## amorphous Ga-Zn oxide (Ga:Zn = 2:1), O atom (bonded to 2 Ga and 1 Zn; 3.99 Å from the defect) at interstitial H (charge -1; as H on metal; nearest metals Ga at 1.6 Å, Zn at 1.9 Å, Ga at 3.0 Å, Ga at 3.3 Å and Ga at 3.6 Å)
LAK on r2SCAN geometries results
remark: such values missed their lab check; a learned potential made the glass; usually not the lowest form at this charge; includes a lasting rearrangement of the glass
¹⁷O C_Q: 4.98 MHz

## amorphous In-Ga oxide (In:Ga = 1:2), O atom (bonded to 1 In and 2 Ga; 3.63 Å from the defect) at interstitial H (charge +1; as a hydroxyl; nearest metals Ga at 2.5 Å, Ga at 2.7 Å, Ga at 2.7 Å, In at 2.7 Å and Ga at 3.3 Å)
r2SCAN results
remark: such values missed their lab check; a learned potential made the glass
¹⁷O C_Q: 4.21 MHz
asymmetry parameter of the nuclear quadrupole interaction: 0.51

## amorphous Ga-Zn-O with Ga:Zn = 5:1, O atom (bonded to 3 Ga; 2.06 Å from the defect) at an O vacancy (charge +2; the missing O was bonded to 3 Ga; nearest metals Ga at 1.8 Å, Ga at 1.9 Å, Ga at 2.6 Å, Ga at 3.2 Å and Ga at 3.3 Å)
HSE06 on r2SCAN geometries results
remark: such values missed their lab check; a learned potential made the glass; includes a lasting rearrangement of the glass
¹⁷O C_Q: 6.08 MHz

## amorphous Ga-Zn-O with Ga:Zn = 1:1, O atom (bonded to 2 Ga and 2 Zn; to 2 Ga and 1 Zn without the defect; 2.96 Å from the defect) at an O vacancy (charge 0; the missing O was bonded to 2 Ga and 1 Zn; nearest metals Ga at 1.6 Å, Zn at 1.7 Å, Ga at 2.8 Å, Zn at 3.0 Å and Ga at 3.2 Å)
LAK on r2SCAN geometries results
remark: such values missed their lab check; a learned potential made the glass
¹⁷O C_Q: 5.04 MHz

## amorphous oxide with a metal composition of In:Ga:Zn = 1:1:4, O atom (bonded to 1 Ga and 3 Zn; 3.70 Å from the defect) at interstitial H (charge -1; as a hydroxyl; nearest metals Zn at 2.5 Å, Zn at 2.7 Å, Zn at 2.8 Å, Zn at 2.8 Å and Ga at 3.0 Å)
r2SCAN results
remark: such values missed their lab check; a learned potential made the glass; metals trap two of the electrons, and in HSE06 such forms are almost never as stable as charge +1
¹⁷O C_Q: -2.68 MHz
asymmetry parameter of the nuclear quadrupole interaction: 0.86

## amorphous Ga-Zn-O with Ga:Zn = 1:2, O atom (bonded to 1 Ga and 3 Zn; 2.89 Å from the defect) at an O vacancy (charge 0; the missing O was bonded to 1 Ga and 3 Zn; nearest metals Zn at 1.7 Å, Zn at 1.8 Å, Zn at 1.9 Å, Ga at 3.0 Å and Zn at 3.2 Å)
HSE06 on r2SCAN geometries results
remark: such values missed their lab check; a learned potential made the glass; includes a lasting rearrangement of the glass; the sign means little, as η is near 1
¹⁷O C_Q: 3.53 MHz

## amorphous Ga-Zn oxide (Ga:Zn = 1:5), O atom (bonded to 4 Zn; 3.72 Å from the defect) (the lower in coupling of 2 such) at an O vacancy (charge +2; the missing O was bonded to 2 Ga and 1 Zn; nearest metals Ga at 2.1 Å, Zn at 2.6 Å, Zn at 3.0 Å, Ga at 3.3 Å and Zn at 3.4 Å)
HSE06 on r2SCAN geometries results
remark: such values missed their lab check; a learned potential made the glass; the sign means little, as η is near 1
¹⁷O C_Q: 1.93 MHz

## amorphous In-Ga-Zn oxide (In:Ga:Zn = 10:1:1), O atom (bonded to 4 In at 2.09 to 2.21 Å), defect-free, quenched sample 6
r2SCAN results
remark: such values missed their lab check; a learned potential made the glass
¹⁷O C_Q: 2.08 MHz
asymmetry parameter of the nuclear quadrupole interaction: 0.77

## amorphous oxide with a metal composition of In:Ga:Zn = 1:3:2, O atom (of a hydroxyl; neighbours Ga at 1.86 Å (which has 4 O), Zn at 2.07 Å (5 O); H at 0.969 Å; 0.97 Å from the defect) at interstitial H (charge -1; as a hydroxyl; nearest metals Ga at 2.3 Å, Zn at 2.5 Å, Zn at 3.0 Å, In at 3.2 Å and Zn at 3.4 Å)
HSE06 on r2SCAN geometries results
remark: such values missed their lab check; a learned potential made the glass; metals trap two of the electrons, and in HSE06 such forms are almost never as stable as charge +1
¹⁷O C_Q: 7.87 MHz
asymmetry parameter of the nuclear quadrupole interaction: 0.75

## amorphous oxide with a metal composition of In:Ga:Zn = 2:3:1, O atom (bonded to 2 In and 2 Ga; to 1 In and 2 Ga without the defect; 2.94 Å from the defect) at an O vacancy holding one H (charge +1; as H on metal; the missing O was bonded to 1 In, 2 Ga and 1 Zn; nearest metals Ga at 1.8 Å, Zn at 2.2 Å, In at 2.4 Å, Ga at 3.1 Å and Zn at 3.5 Å)
r2SCAN results
remark: such values missed their lab check; a learned potential made the glass; includes a lasting rearrangement of the glass
¹⁷O C_Q: 2.74 MHz
asymmetry parameter of the nuclear quadrupole interaction: 0.57

## amorphous In-Zn-O with In:Zn = 1:2, O atom (bonded to 1 In and 3 Zn; 2.67 Å from the defect) at an O vacancy holding one H (charge -1; as H on metal; the missing O was bonded to 2 In and 2 Zn; nearest metals In at 1.9 Å, Zn at 2.1 Å, Zn at 2.1 Å, In at 2.2 Å and Zn at 3.5 Å)
HSE06 on r2SCAN geometries results
remark: such values missed their lab check; a learned potential made the glass; it may ionize in a larger cell; metals trap two of the electrons, and in HSE06 such forms are almost never as stable as charge +1
¹⁷O C_Q: -4.44 MHz

## amorphous In-Ga-O with In:Ga = 1:5, O atom (bonded to 4 Ga; to 3 Ga without the defect; 3.64 Å from the defect) at an O vacancy holding one H (charge -1; as H on metal; the missing O was bonded to 3 Ga; nearest metals Ga at 1.9 Å, Ga at 2.1 Å, Ga at 2.2 Å, Ga at 3.2 Å and Ga at 3.3 Å)
HSE06 on r2SCAN geometries results
remark: such values missed their lab check; a learned potential made the glass; metals trap two of the electrons, and in HSE06 such forms are almost never as stable as charge +1; the sign means little, as η is near 1
¹⁷O C_Q: -1.87 MHz

## amorphous oxide with a metal composition of In:Ga:Zn = 1:4:1, O atom (bonded to 1 In, 2 Ga and 1 Zn; 3.06 Å from the defect) at interstitial H (charge -1; as H on metal; nearest metals Zn at 1.7 Å, Zn at 1.7 Å, Ga at 2.6 Å, Ga at 3.1 Å and In at 3.3 Å)
LAK on r2SCAN geometries results
remark: such values missed their lab check; a learned potential made the glass; usually not the lowest form at this charge
¹⁷O C_Q: 2.45 MHz

## amorphous In-Zn-O with In:Zn = 5:1, O atom (bonded to 4 In; 3.79 Å from the defect) at an O vacancy (charge 0; the missing O was bonded to 4 In; nearest metals In at 1.9 Å, In at 2.3 Å, In at 2.5 Å, In at 2.7 Å and Zn at 3.1 Å)
r2SCAN results
remark: such values missed their lab check; a learned potential made the glass; it may ionize in a larger cell
¹⁷O C_Q: -3.04 MHz
asymmetry parameter of the nuclear quadrupole interaction: 0.17

## amorphous oxide with a metal composition of In:Ga:Zn = 3:2:1, O atom (neighbours Ga at 1.88 Å (which has 4 O), Ga at 1.95 Å (3 O), Zn at 2.01 Å (5 O), In at 2.32 Å (5 O); 2.52 Å from the defect) at an O vacancy (charge 0; the missing O was bonded to 2 In, 1 Ga and 1 Zn; nearest metals Zn at 1.5 Å, Ga at 1.7 Å, In at 2.2 Å, In at 2.7 Å and In at 3.2 Å)
HSE06 on r2SCAN geometries results
remark: such values missed their lab check; a learned potential made the glass
¹⁷O C_Q: -3.77 MHz
asymmetry parameter of the nuclear quadrupole interaction: 0.79

## amorphous oxide with a metal composition of In:Ga:Zn = 2:1:1, O atom (bonded to 3 In; 2.80 Å from the defect) at an O vacancy holding two H (charge +2; as one H on metal and a hydroxyl; the missing O was bonded to 1 In, 2 Ga and 1 Zn; nearest metals Ga at 1.7 Å, Zn at 2.0 Å, In at 2.2 Å, Ga at 2.9 Å and In at 3.8 Å)
HSE06 on r2SCAN geometries results
remark: such values missed their lab check; a learned potential made the glass
¹⁷O C_Q: -3.54 MHz